Computed values

Calculations on monoclinic Al6Se7 [P21/m] with PET-OMAD-S (machine-learned potential) yield a bulk modulus B0 of 48 GPa.
Calculations on cubic CuSc [Pm-3m] (lattice fixed to that of ScAg) with DFT-LDA yield a bulk modulus B0 of 52 GPa.
With revPBE, we obtain for tetragonal ReWO6 [P4/mmm] a bulk modulus B0 of 241 GPa.
Calculations on cubic SnAuNi2 [Fm-3m] with r2SCAN meta-GGA yield a bulk modulus B0 of 166 GPa.
Calculations on orthorhombic In3PAsSb [Imm2] with r2SCAN meta-GGA yield a bulk modulus B0 of 54 GPa.
Calculations on In3AlN4 [P3m1] with MACE-MPA-0 (machine-learned potential) yield a bulk modulus B0 of 131 GPa.
Calculations on rutile-type zirconium oxide [P42/mnm] with PET-MAD-S 1.6 (machine-learned potential) yield a bulk modulus B0 of 206 GPa. Experiment gives ZrO2 (ZrO2 type, 7-coordinated, P21/c) a bulk modulus of 210 GPa.
With EAM (force field), we obtain for orthorhombic Al5Cu [Pmmn] a bulk modulus B0 of 120 GPa.